{"compound": "Nb₃Ru₆InGa₂", "space_group": "Immm, no. 71", "method": "DFT (r2SCAN)", "In–neighbour distance averaged over the 8 closest atoms [Å]": 2.734}